Simulation summary

formula; space group; case; method; remark; surface energy [J/m²]; measured
Cu3POSe3; Cm; (110) surface plane; DFT (r2SCAN); may be polar; 0.4; -
NaGaOS; Cmc21; (010) surface plane; r²SCAN+rVV10; -; 0.3; -
La3Sb2N; Pnma; (011) surface plane; r²SCAN+rVV10; -; 0.9; -
titanium boride Ti2B3; Cmcm; (010) surface plane; DFT (r2SCAN); -; 2.5; -
Ti-Ru-Pt compound Ti4Ru3Pt; Pmmm; (111) surface plane; DFT (r2SCAN); -; 2.3; -
ordered Sn0.1Ge0.4Si0.5; I-4; (100) surface plane; DFT (r2SCAN); -; 1.3; -
Sc-Ru-Ga compound ScRu2Ga; P4/mmm; (101) surface plane; DFT (r2SCAN); -; 1.8; -
K2Ba4C12H7; P-3m1; (0001) surface plane; r²SCAN+rVV10; -; 0.2; -
thulium niobium molybdenum sulfide TmNb3MoS8; P63/mmc; (0001) surface plane; DFT (r2SCAN); -; 0.7; -
Sr-Pd-Au compound Sr2Pd2Au15; R-3m; (11-23) surface plane; DFT (r2SCAN); -; 1.0; -
Sr3Ca(O2)4; I4/mcm; (105) surface; DFT (r2SCAN); -; 1.1; -
calcium rhodium germanide CaRhGe3; Pm-3n; (210) surface plane; DFT (PBEsol); -; 1.1; -
keatite (SiO2); P43212; (111) surface; DFT (r2SCAN); may be polar; 2.0; SiO2 (phase not stated): mean surface energy = 0.287 J/m² (surface free energy in vacuo)
gold aluminum telluride AuAlTe2; I-42d; (101) surface plane; DFT (r2SCAN); perhaps lowered by a distortion; 0.3; -
nickel palladium silicide Ni7PdSi8; P-1; (1-10) surface plane, spin polarisation off; DFT (r2SCAN); -; 1.8; -
lanthanum platinum boride La7Pt20B8; I4/mmm; (112) surface plane; DFT (r2SCAN); -; 1.4; -
YTiGe; P4/nmm; (001) surface; DFT (r2SCAN); -; 0.8; -
Th2CAs; I-42d; (310) surface plane; r²SCAN+rVV10; -; 1.4; -
BiCdO2Cl; P4mm; (100) surface plane; r²SCAN+rVV10; perhaps lowered by a distortion; 0.7; -
sodium peroxide (Na2O2); Cmce; (111) surface plane; DFT (r2SCAN); -; 0.4; -
Cd15SnGe8Si8P32; P-4; (110) surface; DFT (r2SCAN); -; 0.7; -
manganese iron silicide Mn2Fe7Si3; P21/m; (100) surface plane; DFT (r2SCAN); -; 2.2; -
Li8GeO6; P63cm; (0001) surface plane; DFT (r2SCAN); may be polar; 0.7; -
cesium gold hydride Cs2AuH2; I4/mmm; (116) surface plane; r²SCAN+rVV10; -; 0.2; -
Sc-Mn-Co compound ScMnCo2; Fm-3m; (331) surface plane; DFT (r2SCAN); -; 2.0; -
sodium copper vanadium oxide NaCu5V2O12; Pn-3; (100) surface plane; DFT (r2SCAN); -; 0.8; -
W-Ir-Pt compound W3Ir2Pt3; Amm2; (001) surface plane; DFT (r2SCAN); -; 2.5; -
BaSrBiInSeS4; Cmc21; (010) surface plane; r²SCAN+rVV10; -; 0.6; -
lutetium aluminum nitride Lu3AlN; Pm-3m; (100) surface plane; DFT (r2SCAN); -; 1.3; -
YSi; I41/amd; (110) surface; r²SCAN+rVV10; -; 1.3; -
BiZnO3; R3; (0001) surface; DFT (r2SCAN); -; 0.6; -
aluminum tantalum oxide AlTaO3; Cm; (010) surface plane; DFT (r2SCAN); -; 2.2; -